Simulation summary

Calculations on a homoepitaxial Pd(100) film grown at 430 K and 0.3 ML/s with VASP (PBE) yield a terrace diffusion barrier of 0.737 eV, an activation energy for step descent of 0.901 eV, a decimal logarithm of the island density per square centimetre of 12.68, a fraction of the seed layer still exposed at 1 ML of 30.5 % and an atoms exchanged into the seed of 0.0 %.